DFT results

1. fluorinated monoclinic HfO2(-111), with 18.3 F per nm², reaction Hf* + 4 F* + 2 Si(CH3)3(OCH3)(g) → Hf vacancy + HfF2(OCH3)2(g) + 2 SiF(CH3)3(g) at a top Hf atom (originally bonded to 6 F; already out on the surface, 6.3 Å from its lattice site), in a rebuilt form of the surface, 1.31 nm² cell: r²SCAN+rVV10 (remark: this method missed its lab check on which materials etch; the surface has many rebuilt forms, and lower ones may exist; the surface is metastable, as it has a lower form) total reaction energy per atom removed 2.31 eV